First-principles data

1. SO₂Cl₂ (sulfuryl dichloride) (Fdd2, No. 43), external pressure of 2 GPa: PET-OMat-S+D3(BJ) (machine-learned potential) wavenumber of the lowest-lying optical phonon at the Brillouin zone centre (negative if imaginary) 56.64 1/cm
2. SrCaZn (P4/nmm, No. 129): PET-MAD-S 1.6 (machine-learned potential) wavenumber of the lowest-lying optical phonon at the Brillouin zone centre (negative if imaginary) 69.30 1/cm
3. BaPdAlSi₂ (I4mm, No. 107): PET-OMAD-S (machine-learned potential) wavenumber of the lowest-lying optical phonon at the Brillouin zone centre (negative if imaginary) 85.77 1/cm
4. K₂Te₅ (C2/m, No. 12): PBEsol wavenumber of the lowest-lying optical phonon at the Brillouin zone centre (negative if imaginary) 42.54 1/cm
5. Nb2PtPd3 (Pmm2): r²SCAN wavenumber of the lowest-lying optical phonon at the Brillouin zone centre (negative if imaginary) 74.09 1/cm
6. WAlS₄ (Cmmm, No. 65), under +5.4% shear between [100] and [001]: PBEsol wavenumber of the lowest-lying optical phonon at the Brillouin zone centre (negative if imaginary) -136.9 1/cm
7. Hf₂V₃Mn (R3̄m, No. 166): MACE-MPA-0 (machine-learned potential) wavenumber of the lowest-lying optical phonon at the Brillouin zone centre (negative if imaginary) 119.5 1/cm
8. Ti2N2O (I4/mmm): PBEsol wavenumber of the lowest-lying optical phonon at the Brillouin zone centre (negative if imaginary) 200.0 1/cm
9. CuPO₂ (I4̄2d, No. 122), same cell size and shape as CuBO₂: PBEsol wavenumber of the lowest-lying optical phonon at the Brillouin zone centre (negative if imaginary) -765.9 1/cm
10. HfAuMg₂ (F4̄3m, No. 216): HSE06 wavenumber of the lowest-lying optical phonon at the Brillouin zone centre (negative if imaginary) 88.45 1/cm
11. Sn₃Si₇ (I4̄m2, No. 119): SevenNet-l3i5 (machine-learned potential) wavenumber of the lowest-lying optical phonon at the Brillouin zone centre (negative if imaginary) 42.63 1/cm
12. Co₆ZnGaSi₄ (P6/mmm, No. 191): PET-OMat-S (machine-learned potential) wavenumber of the lowest-lying optical phonon at the Brillouin zone centre (negative if imaginary) 32.30 1/cm
13. SrSnO₃ (strontium tin oxide) (Imma, No. 74): r²SCAN wavenumber of the lowest-lying optical phonon at the Brillouin zone centre (negative if imaginary) 72.39 1/cm, average electronic part of the relative permittivity 3.967, long-wavelength refractive index n∞ averaged over polarisation directions 1.992
14. Al3Y2GaN6 (P-6m2): r²SCAN wavenumber of the lowest-lying optical phonon at the Brillouin zone centre (negative if imaginary) -296.9 1/cm, average electronic part of the relative permittivity 5.730, long-wavelength refractive index n∞ averaged over polarisation directions 2.394
15. Sn₂Ge₂S₃Se (Cm, No. 8), (001) biaxial strain, ε = -1%: PBEsol wavenumber of the lowest-lying optical phonon at the Brillouin zone centre (negative if imaginary) 46.89 1/cm
16. MgCdSSe (R3m, No. 160), (0001) biaxial strain, ε = -1.5%: r²SCAN wavenumber of the lowest-lying optical phonon at the Brillouin zone centre (negative if imaginary) 50.98 1/cm, mean κ_lat (T = 300 K) 9.389 W/m·K, phonon thermal conductivity κph in the plane normal to c at 300 K 10.27 W/m·K, lattice thermal conductivity in the c direction at 300 K 7.621 W/m·K, isotopically pure lattice thermal conductivity κ_pure at 300 K, averaged over x, y and z 9.710 W/m·K